First-principles data

a free pair of neutral titanium and palladium atoms (lowest electronic state found, relative to the separate atoms) was studied in scalar-relativistic PBE0 (remark: not checked against measurements), where its interaction energy (1.2 Å apart) equals 41.59 eV, its interaction energy (1.3 Å apart) equals 24.55 eV, its interaction energy (1.4 Å apart) equals 13.85 eV, its interaction energy (1.5 Å apart) equals 7.289 eV, its interaction energy (1.6 Å apart) equals 3.312 eV and its interaction energy (1.8 Å apart) equals -0.468 eV. Within DFT (PBEsol), cobalt disilicide (space group Fm-3m) (fluorite-type structure, in shear on (001) along [100], other stresses relaxed) (remark: past the first instability in r2SCAN) is found to have a true shear stress (at 31.5% shear strain) of 9.53 GPa. Within harmonic transition-state theory on RPBE//rev-vdW-DF2, scission of surface-bound CHOH into surface-bound CH and OH on Cu(111) is found to have a log10 of the forward rate constant in s⁻¹ (200 °C) of 0.9, a log10 of the forward rate constant in s⁻¹ (300 °C) of 2.9, a log10 of the forward rate constant in s⁻¹ (400 °C) of 4.4 and a log10 of the backward rate constant in s⁻¹ (300 °C, per site at unit coverages) of 4.1. Within scalar-relativistic Hartree-Fock, a free pair of neutral chlorine and silver atoms (lowest electronic state found, head-on collision, by centre-of-mass energy) (remark: not checked against measurements) is found to have a distance of closest approach (at 1 eV) of 1.829 Å, a distance of closest approach (at 3 eV) of 1.735 Å, a distance of closest approach (at 10 eV) of 1.547 Å, a distance of closest approach (at 30 eV) of 1.310 Å, a distance of closest approach (at 100 eV) of 1.028 Å and a distance of closest approach (at 300 eV) of 0.802 Å. Sn substituting for Ti in rock-salt titanium nitride (space group Fm-3m) was studied in DFT (r2SCAN) (remark: not checked against measurements), where its relaxation volume equals 6.8 Å³, its slope of the formation energy with tensile biaxial strain in the (001) plane equals -196 meV/% and its slope of the formation energy with tensile strain under uniaxial stress along [100] equals -80 meV/%. A Ru interstitial defect in wurtzite cadmium selenide (space group P6_3mc) was studied in DD-RSH-CAM (remark: a lower state may be missing; spin-orbit coupling matters here, and is left out; less sure for a partly filled d or f shell; a charge may not be stable; this method missed its lab check), where its transition level above valence band (+3/+2) equals 0.01 eV and its transition level below conduction band (+3/+2) equals 2.10 eV. Within ωB97M-V//ωB97X-D3(BJ), gaseous SnF3(PH3) (name: trifluoro(phosphine)tin) (remark: not checked against measurements) is found to have an adiabatic ionization energy of 7.70 eV. The reaction SnCl2(g) → SnCl2* (addition to dangling bonds; the Sn atom bridges the two sites) at neighbouring atoms of two dimers in one row (bare Ge and bare Ge) on 2×1-reconstructed clean Si(001) (2.36 nm² cell) was studied in r²SCAN+rVV10 (remark: not checked against measurements; one of the step's bonds has already formed), where its adsorption energy before reaction (negative if bound) equals -2.41 eV. the gas-phase reaction BiH → Bi + H was studied in a collision-limit estimate on r²SCAN-D4//PBE0-D3(BJ) (remark: not checked against measurements; spin-orbit coupling is treated only roughly), where its log10 of an upper bound on the high-pressure rate constant in s⁻¹ (200 °C) equals -8.1, its log10 of an upper bound on the high-pressure rate constant in s⁻¹ (300 °C) equals -4.0 and its log10 of an upper bound on the high-pressure rate constant in s⁻¹ (400 °C) equals -1.1. Within DFT (LDA), tetragonal (P42/nmc) Hf0.5Zr0.5O2 with Sm on 12.5% of the cation sites and compensating vacancies on 3.12% of the O sites (stress-free, one quasi-random Hf14Zr14Sm4O62 cell) (remark: the same calculation in r2SCAN+rVV10 missed its lab check; the polar phase is strongly distorted; the tetragonal cell is distorted, and is tetragonal only on average; nearer to cubic than to tetragonal) is found to have an energy relative to the polar Pca21 phase of -36.6 meV per formula unit. Within DFT (r2SCAN), a Ga atom (neighbours O at 1.84, 1.85, 1.85 and 1.89 Å; nearest metal Ga at 3.14 Å; 2.69 Å from the defect) at interstitial H (charge 0; as H on metal; nearest metals Zn at 1.7 Å, Zn at 2.3 Å, In at 2.7 Å, Ga at 2.7 Å and Zn at 3.0 Å) in amorphous In-Ga-Zn-O (In:Ga:Zn = 1:1:2) (remark: a learned potential made the glass; this form is never the stable one in HSE06) is found to have a net s spin on the atom (in its PAW sphere) of -0.002 electrons, a net p spin on the atom (in its PAW sphere) of -0.002 electrons and a net d spin on the atom (in its PAW sphere) of -0.001 electrons. Ir substituting for Al in ordered In0.125Al0.875N (space group Cm) (an ordered alloy, on the 4b site with 4 N neighbours at a mean 1.90 Å) was studied in DD-RSH-CAM, where its distance from the Ir atom to its nearest neighbour, N (charge +2) equals 1.91 Å, its displacement of the Ir atom from the lattice site (charge +2) equals 0.12 Å, its distance from the Ir atom to its nearest neighbour, N (charge +1) equals 1.97 Å, its displacement of the Ir atom from the lattice site (charge +1) equals 0.09 Å, its distance from the Ir atom to its nearest neighbour, N (charge 0) equals 2.01 Å and its displacement of the Ir atom from the lattice site (charge 0) equals 0.06 Å. Within r²SCAN+rVV10, a slab model of the tetragonal HfO2 (101) surface (P42/nmc, free-standing, 6 cation layers) (indexed on a 3.6 × 3.6 × 5.2 Å cell, bare, doped with 2 Dy for Hf and 1 O vacancy per 45 Å² cell, dopants in the middle layers) (remark: not checked against measurements; the doped film is only metastable; the k-mesh can miss a band edge; 4f levels left out) is found to have an ionisation energy (face with the higher vacuum level) of 7.16 eV, an ionisation energy (face with the lower vacuum level) of 6.75 eV, an electron affinity (face with the higher vacuum level) of 2.76 eV, an electron affinity (face with the lower vacuum level) of 2.35 eV and a calculated band gap (counting any surface states) of 4.4 eV. rutile TiO2 with 2 Ge for Ti in 8 formula units (one quasi-random cell, stress-free, space group P1, the ideal rutile cell's axes a ≤ b) was studied in DFT (PBEsol) (remark: the same calculation in r2SCAN+rVV10 missed its lab check; functionals disagree on whether it's polar; the cell is polar, so this may be a frozen ferroelectric's response; undoped rutile TiO2 comes out much too soft), where its soft-mode frequency along a equals 43 cm-1, its soft-mode frequency along b equals 53 cm-1, its soft-mode frequency along c equals 235 cm-1, its soft-mode share of the ionic permittivity along a equals 0.18, its soft-mode share of the ionic permittivity along b equals 0.35 and its soft-mode share of the ionic permittivity along c equals 0.32. An ordered monolayer of the carboxylic acid C5H10O2 (R-COOH → RCOO* + ½ H2, R = butyl) on (111) face of bare silver (4.63 molecules per nm², 1 per cell) was studied in BEEF-vdW on rev-vdW-DF2 geometries (remark: this kind of calculation missed its lab check; such changes were mostly too negative), where its change in work function on coating equals -0.25 eV. Within HSE06 ΔSCF on r²SCAN+rVV10 geometries, a surface O atom (bonded to H and 2 Zr; 0.1 Å above the adsorbate-free surface's top heavy atom) beside reacted HF (split into F (on Zr) and H (on O)) on clean m-ZrO2(-111) (coverage 0.75 per nm²) (remark: its lab check passed, but had no case like this; other products may be lower) is found to have a core-level O 1s binding energy (from the vacuum level of the adsorbate-free surface, calibrated to one measured line) of 536.93 eV and a core-level O 1s binding-energy shift (relative to the substrate's own line) of 1.75 eV.